Task: estimate the DFT-r2SCAN result for Th₃HgCa₂N₄ [#166].
Answer: density 8.89 g/cm³, energy above competing phases 78 meV/atom, cohesive energy 5.55 eV/atom and states at Fermi level 0.44 per eV per atom

Task: estimate the DFT-r2SCAN result for Al₂Re₂Si [#107] (spin-paired calculation).
Answer: formation energy -0.27 eV per atom

Q: What does r2SCAN+rVV10 give for RhSbS [#31]?
A: The formation energy is -0.66 eV per atom.

Q: What does DFT-PBE give for ThAu2Pb [Fm-3m]?
A: The magnetic moment is 0.00 μB per atom.

Task: estimate the DFT-r2SCAN result for PtMg₂ [#140].
Answer: density 7.23 g/cm³, energy above competing phases -18 meV/atom, cohesive energy 3.78 eV/atom and states at Fermi level 0.23 per eV per atom

Q: What does r2SCAN+rVV10 give for the (2 1 1) surface of Pd₃SrO₄ [#223] (another termination)?
A: The surface energy is 1.95 J/m².

Q: What does DFT-r2SCAN give for TlNiY [#189]?
A: The magnetic moment is 0.00 μB per atom.

Q: What does DFT-r2SCAN give for AuAc₂Si [#38]?
A: The magnetic moment is 0.00 μB per atom.